| Compound | System | Functional | Remark | Result |
|---|---|---|---|---|
| TaN(100) (cubic, clean, distorted) | C atom (in C4F2; bonded to C, and to N and 2 Ta of the surface) of reacted hexafluorobutadiene (split into C4F2 (on N and Ta) and 4 × F (on Ta)), at a coverage of 0.65/nm² | PBEsol ΔSCF on r²SCAN+rVV10 geometries | its lab check passed, but had no case like this; the thin slab distorts; the surface is metastable, as it has a lower form; the slab is probably too thin, so it may be 0.4 eV off; other products may be lower | C 1s core-level binding energy relative to E$_F$ (calibrated against one experimental peak) 284.46 eV |
| Ir(111) surface with a 1/4 ML (2×2) oxygen overlayer in fcc hollow sites | C atom (bonded to 3 C and Pt) of intact adsorbed Pt(MeCp)Me3, at a coverage of 0.98/nm² | r²SCAN ΔSCF on r²SCAN+rVV10 geometries | its lab check passed, but had no case like this | C 1s core-level binding energy relative to E$_F$ (calibrated against one experimental peak) 284.73 eV |
| amorphous SiO$_2$ with a surface Si-CH$_3$ density of 4.1 nm⁻² | C atom (in a molecule with no bond to the surface; bonded to 3 H and C) of intact adsorbed BuPO3H2, at a coverage of 0.69/nm² | PBEsol ΔSCF on r²SCAN+rVV10 geometries | its lab check passed, but had no case like this; one small patch, and a learned potential made the glass | C 1s core-level binding energy (CLBE, from the surface's pre-adsorption vacuum level, aligned to one measured peak) 289.58 eV |
| clean monoclinic HfO$_2$($\bar{1}$11) surface | C atom (in C5HF6O2; bonded to 3 F and C; C-F 1.34 to 1.35 Å, C-C 1.55 Å) of reacted hexafluoroacetylacetone (enol) (split into C5HF6O2 (on Hf) and H (on O)), at a coverage of 0.76/nm² | r²SCAN ΔSCF on r²SCAN+rVV10 geometries | its lab check passed, but had no case like this; other products may be lower | C 1s core-level binding energy (CLBE, from the surface's pre-adsorption vacuum level, aligned to one measured peak) 297.74 eV |